When rhombohedral magnesium hafnate (space group R32) is calculated with r²SCAN (remark: without LO-TO splitting), the highest zone-center phonon frequency is 768 cm⁻¹.